wurtzite gallium(III) nitride, lithium interstitial paired with a calcium substitutional on gallium, charge +1, spin 1/2, about Cs symmetry, nucleus: N with 3 Ga at 1.96 to 2.00 Å and 1 Ca at 2.17 Å, with the most spin by r2SCAN on HSE06 geometries (remark: in a test radical the isotropic part was over 25% off the all-electron value) => isotropic hyperfine parameter A_iso of ¹⁴N 50.3 MHz, ¹⁴N anisotropic hyperfine constant b (A∥ = a + 2b) 32.7 MHz
beta-trisilicon tetranitride, silver substitutional on silicon, charge +1, spin 2, about Cs symmetry, nucleus: N with 2 Si at 1.76 Å and 1 Ag at 2.03 Å, with the most spin by DD-PBE0 on HSE06 geometries (remark: the ground state is unsure) => isotropic hyperfine parameter A_iso of ¹⁴N 14.7 MHz, ¹⁴N anisotropic hyperfine constant b (A∥ = a + 2b) 7.16 MHz, ¹⁴N nuclear quadrupole coupling constant 3.02 MHz, site spin magnetisation (Voronoi-cell integration) 0.930 electrons
BN (F-43m), Be on B's site next to Be on B's site, charge -1, spin 1/2, about C2v symmetry, nucleus: N with 4 B at 1.56 to 1.58 Å, 5.11 Å from the atom with the most spin, mean of 2 alike by PBEsol on HSE06 geometries => isotropic hyperfine parameter A_iso of ¹⁴N 1.30 MHz, ¹⁴N anisotropic hyperfine constant b (A∥ = a + 2b) 1.27 MHz, ¹⁴N nuclear quadrupole coupling constant 0.08 MHz, site spin magnetisation (Voronoi-cell integration) 0.019 electrons
wurtzite aluminium nitride (P6₃mc), titanium substitutional on aluminum paired with a sulfur substitutional on nitrogen, charge +1, spin 1/2, about Cs symmetry, nucleus: N with 3 Al at 1.86 to 1.88 Å and 1 Ti at 1.99 Å, 1.99 Å from the atom with the most spin, mean of 2 alike by HSE06 => isotropic hyperfine parameter A_iso of ¹⁴N -2.09 MHz, ¹⁴N anisotropic hyperfine constant b (A∥ = a + 2b) 1.45 MHz, ¹⁴N nuclear quadrupole coupling constant -0.71 MHz, quadrupole asymmetry parameter 0.50, site spin magnetisation (Voronoi-cell integration) 0.027 electrons, s-orbital spin population in the atom's PAW sphere -0.001 electrons
cubic yttrium(III) oxide, nitrogen substitutional on oxygen paired with a fluorine substitutional on oxygen, charge -1, spin 1/2, about C1 symmetry, nucleus: N with 4 Y at 2.22 to 2.29 Å, part of the defect, 4.83 Å from the atom with the most spin by PBEsol on HSE06 geometries (remark: this charge is never the stable one) => isotropic hyperfine parameter A_iso of ¹⁴N 0.52 MHz, ¹⁴N anisotropic hyperfine constant b (A∥ = a + 2b) 0.03 MHz, ¹⁴N nuclear quadrupole coupling constant -0.54 MHz, site spin magnetisation (Voronoi-cell integration) 0.000 electrons
HfZrO4 (Pc), N on O's site next to Ta on Hf's site, polar orthorhombic phase, Hf and Zr in alternate (001) planes, charge +1, spin 1/2, on the O site with 2 Hf and 1 Zr at a mean 2.11 Å, about C1 symmetry, nucleus: N with 1 Ta at 2.00 Å, 1 Hf at 2.25 Å and 1 Zr at 2.28 Å, part of the defect and with the most spin by r2SCAN on HSE06 geometries (remark: this charge is never the stable one; in a test radical the isotropic part was over 25% off the all-electron value) => isotropic hyperfine parameter A_iso of ¹⁴N 45.1 MHz, ¹⁴N anisotropic hyperfine constant b (A∥ = a + 2b) 36.8 MHz
baddeleyite (zirconium oxide), niobium substitutional on zirconium paired with a nitrogen substitutional on oxygen, charge -1, spin 1/2, on the O site with 4 Zr at a mean 2.21 Å, about C1 symmetry, nucleus: N with 1 Nb at 2.04 Å and 3 Zr at 2.14 to 2.21 Å, part of the defect, 2.04 Å from the atom with the most spin by r2SCAN on HSE06 geometries (remark: in a test radical the isotropic part was over 25% off the all-electron value) => isotropic hyperfine parameter A_iso of ¹⁴N -1.81 MHz, ¹⁴N anisotropic hyperfine constant b (A∥ = a + 2b) 0.59 MHz
sinoite (disilicon dinitride oxide), fluorine substitutional on oxygen paired with a fluorine substitutional on oxygen, charge -1, spin 1/2, about Cs symmetry, nucleus: N with 3 Si at 1.72 to 1.77 Å, 1.77 Å from the atom with the most spin, mean of 2 alike by DD-PBE0 on HSE06 geometries (remark: this charge is never the stable one) => isotropic hyperfine parameter A_iso of ¹⁴N 17.7 MHz, ¹⁴N anisotropic hyperfine constant b (A∥ = a + 2b) 1.69 MHz, ¹⁴N nuclear quadrupole coupling constant -2.51 MHz, site spin magnetisation (Voronoi-cell integration) 0.040 electrons